Simulation summary

## diamond cubic Si, C at an interstitial site, charge -1, spin 1/2, about Cs symmetry, nucleus: Si with 4 Si at 2.33 to 2.36 Å, 5.49 Å from the atom with the most spin, mean of 2 alike
r²SCAN on HSE06 geometries results
remark: the isotropic part lacks core polarization
Si-29 contact hyperfine constant: -20.5 MHz
anisotropic HF interaction constant b for ²⁹Si (defined by A∥ = a + 2b): -0.79 MHz